cubic magnesium cadmium oxide (Mg3CdO4) (Pm-3m)
functional: DFT-PBEsol
remark: doubtful
harmonic mean of the directional hole effective masses: 0.722 m₀